First-principles data

| compound | space group | case | theory | result |
|---|---|---|---|---|
| ZrVBr6 | P-31m | at 4.5 GPa | vdW-DF2 | maximum atom-resolved spin moment 2.358 μB |
| Hg8S6TeSe | Pm | - | HSE | formation enthalpy -0.25 eV atom⁻¹ |
| AgCNS | R3m | +1% uniaxial strain along [1-100] | MACE-MPA-0 (machine-learned potential) | E_strained − E_unstrained -0.647 meV/atom; uniaxial tensile stress (negative in compression) -0.118 GPa |
| Sr2CaPd3Si6 | C2/m | - | DFT-LDA | cell volume per atom 19.3 Å³/atom |
| MgZn4Te4Se | I-4 | - | GGA-PBEsol | static k value 10.7 |
| Hf3NbCN3 | Pm-3m | - | DFT-LDA | cell volume per atom 11.1 Å³/atom |
| RuRh3 | Pmmm | - | GGA-PBEsol | cell volume per atom 13.5 Å³/atom |
| TaCu5Al4 | P4/mmm | - | PET-OMat-S (machine-learned potential) | formation enthalpy -0.16 eV atom⁻¹ |